Ba2ZnBi2(010) (Ibam) covered by Ga2O3(01-12) (R-3c)
functional: r²SCAN+rVV10
work of separation per unit area: 1.18 J m⁻²
shortest interatomic distance across the interface: 2.58 Å
interface dipole (ID): 1.44 eV

In(110) (I4/mmm) covered by TiC(100) (Fm-3m)
functional: r²SCAN+rVV10
work of separation per unit area: 1.24 J m⁻²
shortest interatomic distance across the interface: 2.35 Å
interfacial contact potential: 0.456 eV

TaB2(10-11) (P6/mmm) covered by Y5Ge3(0001) (P6_3/mcm)
functional: r²SCAN+rVV10
work of separation per unit area: 2.42 J m⁻²
shortest interatomic distance across the interface: 2.34 Å
interfacial contact potential: -0.682 eV

Al2SiO5(101) (andalusite structure)/W(110) interface
functional: r²SCAN+rVV10
remark: this method failed a lab check: a work of adhesion's change between two substrates
interface separation energy: 1.24 J m⁻²
W_ad (capped at 2γ_metal): 1.24 J m⁻²
Young–Dupré contact angle: 133 degrees

Fm-3m Co2FeAl(111) on Fm-3m Pb(111)
functional: r²SCAN+rVV10
work of separation per unit area: 2.45 J m⁻²
shortest interatomic distance across the interface: 2.60 Å
interfacial contact potential: 0.420 eV

LaAlO3(11−20) (rhombohedral perovskite structure)/Os(0001) interface
functional: r²SCAN+rVV10
remark: this method failed a lab check: a work of adhesion's change between two substrates
interface separation energy: 1.51 J m⁻²
W_ad (capped at 2γ_metal): 1.51 J m⁻²
Young–Dupré contact angle: 126 degrees

InN(10-10) (P6_3mc) covered by InGa3N4(010) (Cm) [wurtzite (11-20)]
functional: r²SCAN+rVV10
work of separation per unit area: 1.84 J m⁻²
shortest interatomic distance across the interface: 1.57 Å
interface dipole (ID): -0.0406 eV

GaAs(110) (F-43m) covered by TaSi2(10-10) (P6_422)
functional: r²SCAN+rVV10
remark: this method failed a lab check: work of separation
work of separation per unit area: 1.75 J m⁻²

CuGaSe2(110) (I-42d) covered by NaLuS2(10-14) (R-3m), fit 3
functional: r²SCAN+rVV10
work of separation per unit area: 0.618 J m⁻²
shortest interatomic distance across the interface: 2.31 Å
interface dipole (ID): -1.40 eV

ZnAs(100) (Pbca) covered by ThN(100) (Fm-3m)
functional: r²SCAN+rVV10
remark: this method failed a lab check: work of separation
work of separation per unit area: 1.56 J m⁻²

Im-3m Li(100) on I4/mcm Ta2Si(101), fit 4
functional: r²SCAN+rVV10
work of separation per unit area: 2.15 J m⁻²
shortest interatomic distance across the interface: 2.43 Å
interfacial contact potential: -1.06 eV

LaB6(111) (Pm-3m) covered by Ti2AlC(0001) (P6_3/mmc)
functional: r²SCAN+rVV10
work of separation per unit area: 3.85 J m⁻²
shortest interatomic distance across the interface: 2.40 Å
interfacial contact potential: 0.833 eV

AgGaSe2(101) (I-42d) covered by KH(110) (Fm-3m)
functional: r²SCAN+rVV10
work of separation per unit area: 0.898 J m⁻²
shortest interatomic distance across the interface: 1.70 Å
interface dipole (ID): -2.30 eV

GaP(110) (F-43m) covered by PtO2(010) (Pnnm)
functional: r²SCAN+rVV10
work of separation per unit area: 2.03 J m⁻²
shortest interatomic distance across the interface: 1.64 Å
interface dipole (ID): 2.27 eV

SrO(100) (Fm-3m) covered by ZrO2(001) (P4_2/nmc)
functional: r²SCAN+rVV10
work of separation per unit area: 1.14 J m⁻²
shortest interatomic distance across the interface: 2.61 Å
interface dipole (ID): 2.34 eV

Ga2O3(0001) (R-3c) covered by Ru(10-11) (P6_3/mmc), fit 2
functional: r²SCAN+rVV10
remark: this method failed a lab check: work of separation
work of separation per unit area: 1.83 J m⁻²